- outward F diffusion at W(100), 1.2 F/nm², subsurface (≤ 2.15 Å deep) → surface, most stable site of each: RPBE on rescaled rev-vdW-DF2 geometries (remark: not checked against measurements) overall barrier (without zero-point energy) 0.34 eV
- amorphous indium gallium oxide with an atomic In:Ga ratio of 1:2, O atom (neighbours Ga at 1.84 Å (which has 5 O), Ga at 1.94 Å (5 O), Ga at 2.16 Å (4 O); 2.45 Å from the defect) at an O vacancy holding two H (charge 0; as two H on metals; the missing O was bonded to 3 Ga; nearest metals Ga at 1.9 Å, Ga at 2.3 Å, Ga at 2.7 Å, Ga at 3.0 Å and Ga at 3.3 Å): r²SCAN (remark: such values missed their lab check; a learned potential made the glass; includes a lasting rearrangement of the glass) quadrupole coupling C_Q of ¹⁷O 4.72 MHz, field-gradient asymmetry η 0.44
- surface-hydroxylated anatase TiO₂(001) (4.7 OH_t/nm²), S atom (in CH3O3S; bonded to 3 O and C) of the adsorbed product of the step OH* + MeSO3H → O3SMe* + H2O, 0.78 nm⁻² coverage: r2SCAN ΔSCF on r2SCAN+rVV10 geometries (remark: its lab check passed, but had no case like this; the real surface's full reconstruction is left out; the product may have lower forms) core-level S 2p3/2 binding energy (from the vacuum level of the adsorbate-free surface, calibrated to one measured line) 174.11 eV
- the reaction RhCl(CO)2* → RhCl(CO)* + CO* on Rh(111) precovered with 15.9 Zn per nm², 1.01 nm² cell: RPBE//rev-vdW-DF2 (remark: it may split as it lands) activation barrier from the adsorbed reactant 1.05 eV
- HCHO adsorbed on Al/Cu-terminated η2-CuAl(001) (axes b < c < a): RPBE//rev-vdW-DF2 (remark: the same calculation in rev-vdW-DF2 missed its lab check) adsorption energy (negative if bound) -1.59 eV, formation energy (against CH4(g), H2O(g) and H2(g)) 0.77 eV
- a-Ru₆₅Ti₃₅, melt-quenched, static structure: LDA + Kubo-Greenwood on PBEsol geometries (remark: the same calculation in r2SCAN missed its lab check on glasses; one sample is partly crystalline; a learned potential made the glass) residual resistivity 126 μΩ cm
- gallium(III) nitride, complex of a substitutional Ca impurity at the Ga site and a substitutional B impurity at the Ga site, charge 0, Cs symmetry, local vibrational mode: the 3rd highest of 9, mostly of atoms other than the defect's B: PBEsol at r2SCAN's lattice harmonic wavenumber 809 cm-1
- hydrolytic cleavage of the silicon–oxygen bond of the SiO₂ model compound Si(OSiH₃)F₂-OSiH₃ by H₃O⁺ in aqueous acid, 6 extra explicit H2O, [etchant] = 1 M, associative pathway: ωB97M-V/C-PCM//B3LYP-D4 (remark: this method missed its lab check; probably too high, as the hydronium must stay beside the bond) Gibbs energy of the reactant complex relative to the separated reactants (25 °C) 39.2 kJ/mol, Gibbs energy of the first transition state relative to the separated reactants (Si-O forms, 25 °C) 66.6 kJ/mol, Gibbs energy of the first intermediate relative to the separated reactants (adduct, 25 °C) 52.4 kJ/mol, Gibbs energy of the second transition state relative to the separated reactants (H transfer, 25 °C) 72.8 kJ/mol, Gibbs energy of the second intermediate relative to the separated reactants (adduct, 25 °C) 69.9 kJ/mol, Gibbs energy of the third transition state relative to the separated reactants (H transfer, 25 °C) 70.1 kJ/mol
- titanium disilicide (space group Fddd), randomly distributed substitutional Co on Ti sites, 9% of Ti sites, equivalent to 2.9 per 100 total lattice sites, no thermal vibrations, isotropic average: r2SCAN + Kubo-Greenwood on PBEsol geometries residual resistivity 113 μΩ cm, residual resistivity per defect concentration 40 μΩ cm per % of sites
- hydroxylated wurtzite ZnO(0001), with 5.6 bridging OH per nm², surface Zn atom (bonded to 3 O, and to S of the adsorbate; 1.3 Å below the adsorbate-free surface's top heavy atom) beside intact adsorbed EtSH, coverage 0.92 per nm²: HSE06 ΔSCF on r2SCAN+rVV10 geometries (remark: its lab check passed, but had no case like this; the slab has an unscreened polarization field; the slab's own field lowers the top's lines by roughly 0.2 eV against the substrate's; its calibration, in a metal, may not carry over; at best metastable, as a reacted form is lower; a bond of the surface opens) core-level Zn 2p3/2 binding energy (from the vacuum level of the adsorbate-free surface, calibrated to one measured line) 1024.52 eV
- amorphous In-Ga-Zn oxide (In:Ga:Zn = 2:1:3), O atom (neighbours Ga at 1.89 Å (which has 4 O), In at 2.16 Å (4 O), In at 2.19 Å (5 O), In at 2.44 Å (5 O); 2.53 Å from the defect) at an O vacancy holding one H (charge +1; as H on metal; the missing O was bonded to 3 In; nearest metals In at 2.1 Å, In at 2.2 Å, In at 2.6 Å, Ga at 2.7 Å and Ga at 3.2 Å): LAK ΔSCF on r2SCAN geometries (remark: not checked against measurements; a learned potential made the glass; without the cell's charged background, about 0.2 eV higher per unit of positive charge) core-level O 1s binding-energy shift (relative to its element's mean in the defect-free film) 0.22 eV
- GeO₂ model cluster Ge(OGeH₃)₂(OH)-OGeH₃ at the second transition state of its germanium–oxygen bond scission by HF in aqueous medium, 3 further explicit waters, etchant at 1 mol/L, associative path; at this point: H transfer: ωB97M-V/SMD//B3LYP-D4 Ge-O Wiberg bond order (bond to the leaving group) 0.63, intrinsic atomic orbital charge on the central Ge 1.73 e, intrinsic atomic orbital charge on the leaving O -0.93 e
- As vacancy complexed with 2 H near the Al₂O₃/Ga-terminated GaAs(001) heterointerface, 1.7 Å into GaAs from interface 1 (cation-terminated top (001) face of GaAs, in contact with Al₂O₃): HISS (remark: one site in one model; one charge is only metastable; the same calculation in HSE06 missed its lab check) transition level above valence band of GaAs (-2/-3) 1.79 eV
- monoclinic zirconium oxide, O vacancy, O site with CN = 4, charge q = 0, directional average: HSE06 (partly with r2SCAN force constants) + T-matrix and Boltzmann transport (remark: the same calculation in r2SCAN missed its lab check; the host's anharmonic force constants fit less well than usual; a lower structure may have been missed; this charge state may not be the stable one) threshold defect concentration (lowering the lattice thermal conductivity at 300 K by 10%) 2.7e+20 cm⁻³
- perovskite BaZrO₃ with 1 substitutional Ba_Zr and 1 V_O in 8 formula units, minimum-energy configuration among those sampled, fully optimized, P1 symmetry, a ≤ b ≤ c in pseudocubic notation, monodomain, clamped-cell response at 0 K: PBEsol (remark: not checked against measurements; the cell is polar, so this may be a frozen ferroelectric's response) permittivity between fields of ±1 MV/cm (along c) 48.4, polarization induced by 1 MV/cm (along c, in the stiffer sense) 3.89 μC/cm², energy density stored at 1 MV/cm (along c, in the stiffer sense) 1.91 J/cm³, polarization induced by 1 MV/cm (along c, in the softer sense) 4.50 μC/cm², energy density stored at 1 MV/cm (along c, in the softer sense) 2.32 J/cm³
- amorphous gallium zinc oxide with an atomic Ga:Zn ratio of 2:1, O atom (bonded to 3 Ga; 3.74 Å from the defect) at an O vacancy (charge 0; the missing O was bonded to 2 Ga and 1 Zn; nearest metals Ga at 1.6 Å, Zn at 1.8 Å, Ga at 2.3 Å, Ga at 2.5 Å and Zn at 3.4 Å): r²SCAN (remark: not checked against measurements; a learned potential made the glass; with the core hole its sign may differ) initial-state O 1s binding-energy shift (relative to its element's mean in the defect-free film) 0.22 eV, initial-state O 1s binding-energy shift (relative to the same atom without the defect) 0.31 eV
- Ge(100)-(2×1) surface made up of H–Ge–Ge–OH dimers with all OH groups on one side of the row, band of the Ge-O stretch of O bonded to Ge and Mo (mixed with the Mo-O stretch of O bonded to Ge and Mo; one mode per cell) at the reacting site after the step O-H* + MoO2Cl2 → O-MoO2Cl* + HCl, 1.3 nm² supercell: rev-vdW-DF2 (remark: not checked against measurements; the product may have lower forms) infrared intensity (per cell, field normal to the surface) 0.9 km/mol
- α-Ga2O3 (R-3c) with In on 3.12% of the Ga sites (1.3×10²¹ cm⁻³), periodic array of neutral dopants, at the undoped r2SCAN lattice, no spin-orbit coupling: HSE06 on r2SCAN geometries (remark: not checked against measurements) shift on doping of the lowest level into which the valence band edge splits -0.072 eV, spectral weight of the lowest level into which the valence band edge splits 16 %, shift on doping of the second-lowest level into which the valence band edge splits 0.018 eV, spectral weight of the second-lowest level into which the valence band edge splits 78 %
- α-cristobalite SiO₂(101) terminated by 4.9 non-geminal single silanol groups per nm², reaction O-W(NtBu)2(NMe2)* + O3 → O-W(NtBu)2(NMeCH2-OOOH)* (oxidant's insertion; following O-H* + W(NtBu)2(NMe2)2 → O-W(NtBu)2(NMe2)* + HNMe2; the grafted W is bonded to one O of the surface), surface cell area 1.63 nm²: rev-vdW-DF2//r2SCAN+rVV10 (remark: not checked against measurements; an electron probably moves on adsorption; the surface has already gained unpaired spins) adsorption energy before reaction (negative if bound) -0.64 eV
- a single Pd adatom on monolayer WSe2: transition-state theory on r2SCAN+rVV10 (remark: this method missed its lab check on barriers) rate per path of hopping in the easiest direction (25 °C) 7.3e+06 s⁻¹, rate per path of hopping in the easiest direction (100 °C) 1.1e+08 s⁻¹, rate per path of hopping in the easiest direction (250 °C) 2.3e+09 s⁻¹, rate per path of hopping in the easiest direction (400 °C) 1.3e+10 s⁻¹
- 4H-carborundum, complex of a substitutional vanadium impurity at the Si site and a substitutional S impurity at the C site, 4H polytype, charge +3, C3v symmetry, atom: the defect's S, with 3 Si and 1 V as neighbours: r²SCAN single-atom (Einstein) wavenumber (stiffest axis, with all other atoms held) 401 cm-1, single-atom (Einstein) wavenumber (middle axis, with all other atoms held) 398 cm-1, single-atom (Einstein) wavenumber (softest axis, with all other atoms held) 351 cm-1
- initially bare Mo(100), then modified (added Cl: 7.6 per nm²), recoil ejection of MoCl2 from the surface, kick along the outward normal to the group MoCl2 as a whole with ligands that it shared with its neighbours, which has 9 Mo-Mo and 2 Cl-Mo bonds to the surface and whose Mo lies 2.03 Å below the highest atom, 0.79 nm² cell at 0 K: PBEsol on r2SCAN geometries (remark: the same calculation in r2SCAN missed its lab check on differences between elements' cohesive energies) frozen-atom removal energy (to take neutral MoCl2 far away with every atom frozen) 10.16 eV
- thermal ALD of TaSi2 on Si-terminated TaSi2(10-12) from TaH3Cp2, then SiCl4, then H2, doses: 10 Pa for 2 s then 100 Pa for 10 s then 100 Pa for 10 s, with 5 s purges: a mean-field microkinetic model on r2SCAN+rVV10//rev-vdW-DF2 (worse than guessing on published processes) (remark: this model missed its lab check; the model has no sink for the precursor's carbon, so any that stays limits growth; saturation is unsure, as dense layers rebuild the surface; no growth of TaSi2, with solid TaC favoured; that may be false, as this functional puts deposition too far uphill) net Si growth per cycle (100 °C) 0.00 atoms/nm², net Ta growth per cycle (100 °C) 0.00 atoms/nm²
- vacant O site near the junction of GeO₂ with the (001) surface of Ge, 1.9 Å into the amorphous GeO2 from interface 1, total charge 0, reaction: Ge-Ge + H2O → Ge-OH + H-Ge: r²SCAN (remark: one path at one site in one model; may include a change elsewhere in the stack; not checked against measurements) forward barrier 1.66 eV
- one-electron reductive loss of 3 H₂O from aqueous [Cu(H₂P₂O₇)(H₂O)₅] giving [Cu(H₂P₂O₇)(H₂O)₂]⁻, ligand, in any protonation state: pyrophosphate: r2SCAN-D4/SMD//B3LYP-D4 with no outer waters and a literature proton hydration energy (remark: the same calculation in ωB97M-V/SMD missed its lab check; the method's mean absolute error on like measurements is 0.26 V) standard reduction potential vs SHE 0.05 V
- Ti-O bond-breaking reaction in wet etching of Ti silicate by aqueous HCl (cluster model Ti(OH)₃-OSi(OH)₃), 3 more waters included explicitly, 1 mol dm⁻³ etchant with its components already associated, metal first takes up the new ligand: ωB97M-V/C-PCM//B3LYP-D4 (remark: this method missed its lab check; the change with temperature is unreliable; the metal has fewer neighbors than in many solids, so may react far more easily than its film; the metal may hold too few waters; ωB97M-V's barriers on metals are below measured ones; forms with a further bridge, which can be much lower, were left out) log10 of the Eyring rate per bond in s⁻¹ (80 °C, 1 mol/L of preassociated etchant) 5.4
- reaction Cu(CH3CH(CH2)CH3)* → Cu(CH3C(CH2)CH3)* + H* on Al/Cu-terminated θ-CuAl2(101): harmonic transition-state theory on rev-vdW-DF2 (remark: this method missed its lab check on barriers) log10 of the backward rate constant in s⁻¹ (300 °C, per site at unit coverages) 6.4
- (101̄0) face of AlN whose topmost Al atoms each carry one NH₂ and whose topmost N atoms each carry one H, those unreacted N-H bonds that were held in place (10 per cell) around the step N-H* + Hf(NMe2)4 → N-Hf(NMe2)3* + HNMe2, 0.9 nm² supercell: finite-field PBEsol (remark: not checked against measurements; the product may have lower forms; each bond is taken as a local mode) summed infrared intensity of their stretches (after the step, field normal to the surface) 142 km/mol
- amorphous In-Ga oxide (In:Ga = 1:1), O atom (bonded to 2 In and 2 Ga at 1.91 to 2.20 Å), defect-free, quenched sample 6: r²SCAN (remark: such values missed their lab check; a learned potential made the glass) quadrupole coupling C_Q of ¹⁷O 2.37 MHz, field-gradient asymmetry η 0.89
- BPSG with an atomic ratio B:P:Si = 3:2:14 (modeled as Si₂₈B₆P₄O₇₅), reaction P-O + CH3OH → P-OCH3 + H-O of one molecule with one P-O bond, for cleavage of an individual 1.56 Å P–O bond chosen for a low-lying transition state, target P bearing 4 O, departing O shared by 1 P and 1 Si, bridging angle 147°: rev-vdW-DF2 on r2SCAN+rVV10 geometries (remark: the same calculation in r2SCAN+rVV10 missed its lab check on reaction energies; the glass is a bond-switching model) reaction energy (from the free gas and the empty glass, negative if favourable) -0.58 eV
- (Mg, Sn)-codoped w-GaN with Mg on 25% and Sn on 25% of cation sites, zero stress, one Ga₂₄Mg₁₂Sn₁₂N₄₈ SQS supercell, coherent switching path through the planar layered-hexagonal structure: LDA (remark: not checked against measurements) switching barrier 276.0 meV per formula unit, energy of the reversed state relative to the start, with the dopants left in place 5.0 meV per formula unit, spontaneous polarization (half the charge switched along c) 123.5 μC/cm²
- perovskite modification of GdScO₃, P1̄ phase, (110) film, biaxial strain of 0%: LDA (remark: not checked against measurements) strain energy relative to the stress-free cell 24.6 meV per formula unit, mean in-plane stress (positive if tensile) -0.6 GPa